Task: estimate the r2SCAN+rVV10 result for ZrO2 (polar orthorhombic, Pca2_1) co-doped with Ga on 3.12% and Sc on 3.12% of cation sites, with charge-compensating vacancies on 1.56% of the O sublattice (zero external stress, one Zr30GaScO63 SQS supercell, one domain, index 1 for the long axis and 3 for the polar axis, pointing along P relative to fluorite) (remark: not checked against measurements).
Answer: stiffness matrix element C11 347 GPa, stiffness matrix element C22 381 GPa, stiffness matrix element C33 381 GPa, stiffness matrix element C23 128 GPa, stiffness matrix element C13 106 GPa and stiffness matrix element C12 139 GPa

Q: What does DFT-PBEsol give for Hf0.5Zr0.5O2:In (Pca2₁, 12.5% cation-site substitution, 3.12% of O sites vacant for charge balance) (zero external stress, one Hf14Zr14In4O62 SQS supercell, one domain, index 1 for the long axis and 3 for the polar axis, pointing along P relative to fluorite) (remark: not checked against measurements)?
A: The stiffness matrix element C11 is 309 GPa, the stiffness matrix element C22 is 365 GPa, the stiffness matrix element C33 is 371 GPa, the stiffness matrix element C23 is 130 GPa, the stiffness matrix element C13 is 105 GPa and the stiffness matrix element C12 is 132 GPa.

Task: estimate the r2SCAN+rVV10 result for wurtzite Al0.67Sc0.33N with B on 8.33% of the cation sites ((0001) film at 0% biaxial strain, one quasi-random Al28Sc16B4N48 cell, single domain) (remark: not checked against measurements).
Answer: stiffness matrix element C11 303 GPa, stiffness matrix element C12 153 GPa, stiffness matrix element C13 125 GPa, stiffness matrix element C33 196 GPa and stiffness matrix element C44 98 GPa

Task: estimate the DFT-PBEsol result for wurtzite AlN doped with 25% La on the cation sites, with the dopants aligned in continuous columns along the c axis (fully relaxed Al36La12N48 supercell, single-domain) (remark: not checked against measurements).
Answer: stiffness matrix element C11 233 GPa, stiffness matrix element C12 120 GPa, stiffness matrix element C13 79 GPa, stiffness matrix element C33 297 GPa and stiffness matrix element C44 67 GPa

Q: What does DFT (LDA) give for germanium-doped ZrO2 in the polar Pca2_1 phase, Ge on 6.25% of cation sites (Zr30Ge2O64 SQS (one configuration), (111) film, in-plane strain +1% biaxial, single domain, long axis labelled 1, polarization axis labelled 3 with its sense taken from the fluorite parent) (remark: not checked against measurements)?
A: The stiffness matrix element C11 is 325 GPa, the stiffness matrix element C22 is 373 GPa, the stiffness matrix element C33 is 377 GPa, the stiffness matrix element C23 is 133 GPa, the stiffness matrix element C13 is 108 GPa and the stiffness matrix element C12 is 130 GPa.

Task: estimate the DFT-PBEsol result for polar orthorhombic (Pca21) HfO2 with Zr on 50% of the cation sites, with the dopants filling adjacent cation planes in turn, normal to the polar phase's b axis (stress-free, Hf16Zr16O64 cell, single domain, axis 1 the long one and 3 along the polarization as counted from fluorite) (remark: not checked against measurements).
Answer: stiffness matrix element C11 381 GPa, stiffness matrix element C22 389 GPa, stiffness matrix element C33 377 GPa, stiffness matrix element C23 129 GPa, stiffness matrix element C13 117 GPa and stiffness matrix element C12 151 GPa

Task: estimate the DFT (LDA) result for wurtzite AlN with Sr on 4.17% of the cation sites and Hf on 4.17% of the cation sites (stress-free, one quasi-random Al44Sr2Hf2N48 cell, single domain) (remark: not checked against measurements).
Answer: stiffness matrix element C11 347 GPa, stiffness matrix element C12 142 GPa, stiffness matrix element C13 119 GPa, stiffness matrix element C33 317 GPa and stiffness matrix element C44 102 GPa

Q: What does DFT (LDA) give for wurtzite-type AlN with gallium substituted on 12.5% and lutetium on 12.5% of the cation sites (unstressed single-domain crystal, disorder represented by a single Al36Ga6Lu6N48 quasirandom cell) (remark: not checked against measurements)?
A: The stiffness matrix element C11 is 337 GPa, the stiffness matrix element C12 is 142 GPa, the stiffness matrix element C13 is 124 GPa, the stiffness matrix element C33 is 304 GPa and the stiffness matrix element C44 is 97 GPa.